Simulation summary

[rev-vdW-DF2//r²SCAN+rVV10] mono-H-terminated Si(100)-(2×1) (one H bonded to each dimer atom), etch step (*Ge)2(*SiH)SiH + H2O2(g) → (*Ge)(*SiH)SiH(OH) + *Ge(OH) (H2O2 breaking the Si-Ge back bond; Ge in place of two of the site's Si neighbours), 1.18 nm² cell (remark: r2SCAN+rVV10 missed its lab check on barriers; a lower path may exist; a structure isn't fully relaxed): activation energy E_a, referenced to the adsorbed state = 0.76 eV, transition state energy with respect to the separated reactants = 0.50 eV, energy barrier for the back reaction = 3.76 eV, overall activation barrier (maximum energy increase from any state to a subsequent one) = 0.76 eV
[B2GP-PLYP-D3(BJ)//ωB97X-D3(BJ)] gas-phase dissociation HfCp(NMe2)3 → HfCp(NMe2)2 + NMe2 (remark: not checked against measurements): BDE at 0 K = 4.00 eV
[ωB97M-V//ωB97X-D3(BJ)] gas-phase dissociation PtMe2(cod)⁻ → PtMe2⁻ + cod, cod: 1,5-cyclooctadiene (remark: not checked against measurements; more diffuse functions might bind the anion more; the ion is at best metastable; a dipole-bound anion wouldn't show in this basis): fragmentation energy at 0 K = 1.40 eV
[r²SCAN+rVV10] individual W ad-atom on W(110) whose topmost layer has one in four atoms replaced by Sb (remark: this method missed its lab check on metal adatoms; the added element's arrangement is assumed; one such structure, met by chance): adsorption energy vs. the gas-phase atom in the incorporated or restructured geometry = -9.979 eV
[DFT (r2SCAN)] low-density amorphous InGaZnO4 (5.24 g/cm³), O atom (bonded to 2 Ga and 1 Zn; 3.34 Å from the defect) at an O vacancy (charge 0; the missing O was bonded to 2 Ga and 1 Zn; nearest metals Ga at 1.4 Å, Ga at 1.6 Å, Zn at 2.2 Å, Ga at 3.3 Å and In at 3.3 Å) (remark: such values missed their lab check; a learned potential made the glass): NQCC C_Q for ¹⁷O = 3.88 MHz, electric field gradient asymmetry parameter = 0.84
[DFT-PBEsol] isolated Cu adatom on Cu(100) with 0.25 ML Cl (remark: the same calculation in r2SCAN+rVV10 missed its lab check on metal adatoms; the added element's arrangement is assumed): adsorption energy relative to the free atom (negative = bound) = -3.282 eV
[r²SCAN ΔSCF on r²SCAN+rVV10 geometries] α-cristobalite SiO2(101) with 4.9 single silanols per nm², C atom (in C6H19N3Sb; bonded to 3 H and N; C-N 1.48 Å; one of 2 alike) of reacted Sb(NMe2)3 (turned into C6H19N3Sb (with H from the slab, on O)), coverage 0.61 per nm² (remark: its lab check passed, but had no case like this; other products may be lower; less sure, as electrons probably drifted into a level that the hole pulls down): C 1s binding energy (referenced to the vacuum level of the adsorbate-free surface, calibrated to one measured line) = 291.76 eV
[DFT-PBEsol] Ru (space group P6_3/mmc, #194), H atom adsorption on the (0001) surface, unreconstructed, with the B step (close-packed, with a triangular microfacet), on the vicinal (01-19) surface with terraces 10.5 Å wide on average, between A and B steps in turn, one H per 8.1 Å of step, with H at the step, in an hcp hollow, bonded to 1 Ru of the step's edge and 2 Ru of the terrace: Δz above the unrelaxed step-edge atoms = 1.07 Å, Δx from the unrelaxed step edge (+x towards the lower terrace) = -1.58 Å, minimum H-Ru distance = 1.89 Å
[DFT (r2SCAN)] zinc-blende AlP (space group F-43m), Fe on Al's site: nearest-neighbour Fe–P distance, charge state 0 = 2.35 Å, Fe off-site displacement, q = 0 = 0.02 Å, nearest-neighbour Fe–P distance, charge state -1 = 2.35 Å, Fe off-site displacement, q = -1 = 0.02 Å
[ωB97M-V//ωB97X-D3(BJ)] gas-phase dissociation ZnMeEt⁺ → ZnMe + C2H5⁺ (remark: not checked against measurements): fragmentation energy at 0 K = 2.41 eV
[HSE06 on r²SCAN geometries] amorphous In-Ga-Zn-O (In:Ga:Zn = 5:1:6), O atom (bonded to 1 In and 3 Zn at 1.95 to 2.30 Å), defect-free, quenched sample 4 (remark: such values missed their lab check; a learned potential made the glass): NQCC C_Q for ¹⁷O = -1.24 MHz
[CCSD(T)//ωB97X-D3(BJ)] appearance of Br⁺ from gaseous MoBr(CO) under electron impact (co-products: Mo(CO) + 2 e⁻) (remark: not checked against measurements): thermochemical onset at 0 K = 15.91 eV
[r²SCAN+rVV10] Ta(NtBu)(NEt2)3 adsorbed on amorphous Si3N4 with 4.3 NH2 and 4.3 NH per nm², coverage 0.43 per nm², intact (remark: one small patch, and a learned potential made the glass; the surface is metastable, as it has a lower form): Bader net charge on the adsorbed molecule or its fragments = -0.01 e, vacuum level shift ΔE_vac due to adsorption = -0.05 eV
[r²SCAN molecular dynamics] p(2×2)-reconstructed clean Ge(100) with buckled dimers, recoil ejection of Ge from the surface, kick along the outward normal to the Ge atom, which has 4 Ge-Ge bonds to the surface and lies 1.62 Å below the highest atom, 1.28 nm² cell at 0 K, one trajectory after a recoil of 9.06 eV: magnetic moment from the spin density inside the Ge's atomic spheres at a simulation time of 10.46 fs = 0.00 μB, magnetic moment from the spin density inside the Ge's atomic spheres at a simulation time of 22.62 fs = 0.00 μB, magnetic moment from the spin density inside the Ge's atomic spheres at a simulation time of 36.17 fs = 0.00 μB, magnetic moment from the spin density inside the Ge's atomic spheres at a simulation time of 50.72 fs = 0.00 μB, magnetic moment from the spin density inside the Ge's atomic spheres at a simulation time of 66.25 fs = 0.14 μB, magnetic moment from the spin density inside the Ge's atomic spheres at a simulation time of 83.35 fs = 0.20 μB
[r²SCAN+rVV10] a-HfO2 with an OH site density of 6.7 sites/nm², SiH4 adsorbed, 1.19 nm² cell (remark: one patch of a glass that a learned potential made): difference in cell dipole moment, after minus before adsorption (positive if its positive end points outward) = 0.04 e Å, ZPVE contribution to the adsorption energy = 0.05 eV, molar entropy of adsorption (harmonic) at 250 °C and 1 bar = -113 J/(mol K)
[r²SCAN+rVV10//rev-vdW-DF2] CH3N(CH2)CH3* → CH3N(CH)CH3* + H* on Al/Ni-terminated NiAl(110) (remark: not checked against measurements): ΔE_r (each adsorbed species calculated separately) = 0.13 eV
[r²SCAN ΔSCF] cubic Sc2O3 (space group Ia-3, #206), N–vacancy complex (N_O–V_O), charge +1, atom: Sc with 1 N at 1.99 Å and 4 O at 2.02 to 2.14 Å, 2.0 Å from the defect (remark: such values missed their lab check, which had only other elements): Sc 2p core-level shift relative to the same site in the perfect crystal = -0.82 eV, Sc 2p XPS chemical shift vs. the mean of all scandium sites in the defect-free crystal = -0.85 eV, Sc 2p BE shift due to initial-state effects, relative to the same lattice site in the pristine bulk = -0.58 eV, final-state contribution to the Sc 2p core-level shift relative to the same site in the perfect crystal = -0.24 eV
[r²SCAN + transition-state theory with r²SCAN vibrations] Al3Ru2 (space group I4/mmm, #139), stoichiometric crystal (remark: this method missed its lab check on diffusion in compounds; uses lower magnetic states in which it wasn't relaxed; a lower path may exist): E_a of Ru net-transport diffusivity (not tracer) at 300 °C, ⊥ c = 4.72 eV, log10[D_Ru (cm² s⁻¹)] for net mass transport, not tracer diffusion, at 100 °C, ⊥ c = -65.2, log10[D_Ru (cm² s⁻¹)] for net mass transport, not tracer diffusion, at 300 °C, ⊥ c = -43.0, log10[D_Ru (cm² s⁻¹)] for net mass transport, not tracer diffusion, at 400 °C, ⊥ c = -36.8, frequency factor D_0 for net ruthenium transport perpendicular to the c axis (not tracer diffusion) = 0.03 cm²/s, activation volume for net-transport (non-tracer) diffusion of Ru in the basal plane = 0.91 atomic volumes
[ωB97X-D3(BJ)] gaseous SiCl3(NiPr2), name: trichloro(diisopropylamino)silane: charge on the Si atom from Hirshfeld population analysis (HPA) = 0.37 e, lowest Cl Hirshfeld atomic charge = -0.12 e, highest Hirshfeld charge on any Cl atom = -0.09 e, Hirshfeld charge on the diisopropylamido ligand = -0.04 e
[ωB97M-V//ωB97X-D3(BJ)] gaseous Ta(OH)2, name: dihydroxotantalum (remark: not checked against measurements; a ground state's spin is unsure): IP_vert = 7.32 eV, adiabatic ionization energy = 7.09 eV, vertical first electron affinity = 0.23 eV, AEA = 0.37 eV
[transition-state theory on rev-vdW-DF2//r²SCAN+rVV10] clean TiN (100) facet, MoCl5 adsorbed on a full inhibitor layer of 3-hexyne (bound by hexyne → C6H9* + ½ H2; 2.8 per nm²), less one molecule per cell,, 1.78 nm² cell, gas at 10 Pa (remark: not checked against measurements; its electronic state is in doubt; with estimated vibrations): lg θ_eq for molecular adsorption at 400 °C, with no reactions considered = 0.0
[r²SCAN ΔSCF on r²SCAN+rVV10 geometries] hydroxylated monoclinic ZrO2(-111), with 4.5 bridging OH per nm², surface Zr atom (bonded to 6 O, and to Cl of the adsorbate; 1.7 Å below the adsorbate-free surface's top heavy atom) beside reacted HCl (split into Cl (on Zr) and H (on O)), coverage 0.75 per nm² (remark: its lab check passed, but had no case like this; its calibration, in a metal, may not carry over; other products may be lower; less sure for a transition metal in a compound): Zr 3d5/2 binding energy (referenced to the vacuum level of the adsorbate-free surface, calibrated to one measured line) = 186.23 eV
[rev-vdW-DF2] CHCHC on the (111) surface of rhodium precovered with 7.9 oxygen atoms per nm², 1.01 nm² cell (remark: the layer rearranges into a higher form than its reference, and a lower one may exist; the search may have missed a lower arrangement of the layer): net adsorbate charge (Bader partitioning of the electron density) = -0.32 e, ΔΦ_ads = -0.64 eV, highest harmonic vibrational frequency of the adsorbate = 3035 cm⁻¹
[transition-state theory on r²SCAN+rVV10] amorphous MoO3 with 4.1 OH per nm² (a model of molybdenum's native oxide), reaction BuSH → SBu* + H* (by S-H scission; BuSH = butanethiol), 1.46 nm² cell, gas at 10 Pa (remark: this method missed its lab check on sticking probabilities; an upper limit; from a constrained structure, not a true saddle; one patch of a glass that a learned potential made; other bonds change too; the product can fall back, so it assumes a further step that takes 1 s; with estimated vibrations): log₁₀ of the net reaction rate per surface site (s⁻¹) at 150 °C, side reactions ignored = -11.7, log₁₀ of the net reaction rate per surface site (s⁻¹) at 250 °C, side reactions ignored = -12.2, log₁₀ of the net reaction rate per surface site (s⁻¹) at 350 °C, side reactions ignored = -12.5, log₁₀ of the net reaction rate per surface site (s⁻¹) at 450 °C, side reactions ignored = -12.7